Task: estimate the GGA-PBEsol result for SrAu2SiSe4 (I222).
Answer: min. optical phonon freq. at Γ (imag. as negative) 15.36 1/cm

Task: estimate the GGA-PBEsol result for tetragonal Pd$_3$CuGa$_2$ (No. 123).
Answer: min. optical phonon freq. at Γ (imag. as negative) 67.15 1/cm

Task: estimate the PET-OMat-S (machine-learned potential) result for tetragonal Ru$_3$Pt$_5$ (No. 123).
Answer: min. optical phonon freq. at Γ (imag. as negative) 45.14 1/cm

Task: estimate the GGA-PBEsol result for rhombohedral W$_4$Ni$_9$ (No. 166).
Answer: min. optical phonon freq. at Γ (imag. as negative) 79.08 1/cm

Q: What does GGA-PBEsol give for monoclinic Ba$_2$OHI (No. 12)?
A: The min. optical phonon freq. at Γ (imag. as negative) is 35.04 1/cm.

Q: What does GGA-PBEsol give for tetragonal SrRhGe$_3$ (No. 107)?
A: The min. optical phonon freq. at Γ (imag. as negative) is 104.5 1/cm.

Q: What does SevenNet-0+D3(BJ) (machine-learned potential) give for Sc2BiSbTe6 (Pm)?
A: The min. optical phonon freq. at Γ (imag. as negative) is 38.28 1/cm.

Q: What does GGA-PBEsol give for tetragonal Rh$_5$CuAl$_4$ (No. 123)?
A: The min. optical phonon freq. at Γ (imag. as negative) is 75.79 1/cm.

Q: What does GGA-PBEsol give for tetragonal Ti$_2$Nb$_3$N$_5$ (No. 139)?
A: The min. optical phonon freq. at Γ (imag. as negative) is 107.0 1/cm.

Task: estimate the PET-OMAD-S (machine-learned potential) result for CaIrGaSn (Cmc21).
Answer: min. optical phonon freq. at Γ (imag. as negative) 81.48 1/cm

Q: What does GGA-PBEsol give for tetragonal RhCoNiAl$_3$ (No. 99)?
A: The min. optical phonon freq. at Γ (imag. as negative) is 137.3 1/cm.

Q: What does GGA-PBEsol give for Ca2MoN3 (P-1)?
A: The min. optical phonon freq. at Γ (imag. as negative) is 111.6 1/cm.

Task: estimate the GGA-PBEsol result for PtNiAl3 (P3m1).
Answer: min. optical phonon freq. at Γ (imag. as negative) 149.2 1/cm

Task: estimate the rev-vdW-DF2 result for AsSeCl (P21/m).
Answer: min. optical phonon freq. at Γ (imag. as negative) 65.14 1/cm

Q: What does PET-OMAD-S (machine-learned potential) give for orthorhombic ordered InAs$_{0.8}$Sb$_{0.2}$ (No. 44)?
A: The min. optical phonon freq. at Γ (imag. as negative) is 38.90 1/cm.

Task: estimate the GGA-PBEsol result for trigonal BaScIrO$_6$ (No. 149).
Answer: min. optical phonon freq. at Γ (imag. as negative) 83.48 1/cm

Q: What does SevenNet-l3i5 (machine-learned potential) give for monoclinic In$_5$N$_2$P$_3$ (No. 8)?
A: The min. optical phonon freq. at Γ (imag. as negative) is 62.12 1/cm.

Task: estimate the GGA-PBEsol result for orthorhombic ordered In$_{0.2}$Ga$_{0.8}$P$_{0.2}$As$_{0.8}$ (No. 44).
Answer: min. optical phonon freq. at Γ (imag. as negative) 47.69 1/cm

Task: estimate the MACE-MPA-0 (machine-learned potential) result for orthorhombic ordered Hg$_{0.2}$Zn$_{0.8}$S$_{0.2}$Te$_{0.8}$ (No. 44).
Answer: min. optical phonon freq. at Γ (imag. as negative) 22.51 1/cm

Q: What does GGA-PBEsol give for CaNiPN (P4/nmm)?
A: The min. optical phonon freq. at Γ (imag. as negative) is 158.8 1/cm.

Q: What does GGA-PBEsol give for orthorhombic RuPdO$_4$ (No. 65)?
A: The min. optical phonon freq. at Γ (imag. as negative) is -96.09 1/cm.

Q: What does PET-OMAD-S (machine-learned potential) give for Ca2YZn3 (P4/mmm)?
A: The min. optical phonon freq. at Γ (imag. as negative) is 74.95 1/cm.

Task: estimate the GGA-PBEsol result for Al2BPAs2 (P3m1).
Answer: min. optical phonon freq. at Γ (imag. as negative) 60.77 1/cm

Task: estimate the rVV10 result for monoclinic Zr$_3$Se$_4$Te$_2$ (No. 12).
Answer: min. optical phonon freq. at Γ (imag. as negative) 51.42 1/cm

Task: estimate the MACE-MPA-0 (machine-learned potential) result for La2PtAl (R3m).
Answer: min. optical phonon freq. at Γ (imag. as negative) 70.76 1/cm

Q: What does PET-OMat-S (machine-learned potential) give for PdCrO4 (Cmmm)?
A: The min. optical phonon freq. at Γ (imag. as negative) is 51.49 1/cm.

Q: What does PET-OMAD-S (machine-learned potential) give for Hf4RhCu (P4/mmm)?
A: The min. optical phonon freq. at Γ (imag. as negative) is 57.13 1/cm.

Q: What does PET-OMAD-S (machine-learned potential) give for tetragonal IrGaAl$_4$ (No. 141)?
A: The min. optical phonon freq. at Γ (imag. as negative) is 102.5 1/cm.

Q: What does PET-OMat-S (machine-learned potential) give for orthorhombic InAl$_2$P$_2$Sb (No. 44)?
A: The min. optical phonon freq. at Γ (imag. as negative) is 56.05 1/cm.

Q: What does PET-OMat-S (machine-learned potential) give for orthorhombic BaCo$_2$Ga$_5$ (No. 71)?
A: The min. optical phonon freq. at Γ (imag. as negative) is -27.44 1/cm.

Task: estimate the GGA-PBEsol result for tetragonal SrAuP (No. 119).
Answer: min. optical phonon freq. at Γ (imag. as negative) 58.12 1/cm

Q: What does GGA-PBEsol give for trigonal HfV$_3$In$_2$C$_2$ (No. 156)?
A: The min. optical phonon freq. at Γ (imag. as negative) is 67.47 1/cm.